First-principles data

compound, symmetry, case, theory, remark, PAW-sphere p spin population of the atom [electrons]
h-BN, P63/mmc, "Be on B's site next to a vacancy of B, at the measured lattice, charge -1, spin 1/2, about C1 symmetry, nucleus: N with 2 B at 1.39 to 1.41 Å, with the most spin", HSE, -, 0.559
ferroelectric orthorhombic HfO2, -, "Ti-for-Hf substitution adjacent to a Mg-for-Hf substitution (TiHf–MgHf), charge -1, spin 1/2, about C1 symmetry, nucleus: O with 1 Mg at 2.08 Å and 2 Hf at 2.24 to 2.25 Å, with the most spin", HSE, this charge is never the stable one; the electron may be partly the host's own, 0.678
α-Al2O3, R-3c, "Ga on Al's site next to a vacancy of O, charge +1, spin 1/2, about C1 symmetry, nucleus: O with 4 Al at 1.88 to 1.96 Å, 3.13 Å from the atom with the most spin", HSE, this charge is never the stable one, 0.019
wurtzite AlN, P63mc, "O on N's site next to O on N's site, charge -1, spin 1/2, about C1 symmetry, nucleus: O with 3 Al at 1.80 to 1.91 Å, part of the defect, 1.91 Å from the atom with the most spin", HSE, this charge is never the stable one, 0.015
β-Ga2O3, -, "Ti-for-Ga substitution adjacent to a Li-for-Ga substitution (TiGa–LiGa), charge +2, spin 3/2, on the Ga site with 4 O at a mean 1.84 Å and the Ga site with 6 O at a mean 2.00 Å, about Cs symmetry, nucleus: O with 1 Li at 1.93 Å and 2 Ga at 2.03 Å, with the most spin", HSE, the ground state is unsure, 0.731
m-ZrO2, -, "O-site vacancy adjacent to a Sc-for-Zr substitution (VO–ScZr), charge +2, spin 1/2, on the O site with 3 Zr at a mean 2.09 Å, about C1 symmetry, nucleus: O with 3 Zr at 2.05 to 2.22 Å, 2.59 Å from the atom with the most spin", HSE, -, 0.076
ordered Hf0.5Zr0.5O2, "Pc, monoclinic", "Y-for-Hf substitution adjacent to a Ta-for-Hf substitution (YHf–TaHf), polar orthorhombic phase, Hf and Zr in alternate (001) planes, charge +1, spin 1/2, about C1 symmetry, nucleus: O with 1 Hf at 2.03 Å, 1 Zr at 2.14 Å, 1 O at 2.33 Å and 1 Y at 2.42 Å, 2.33 Å from the atom with the most spin", HSE, "a lower, rearranged state exists", 0.325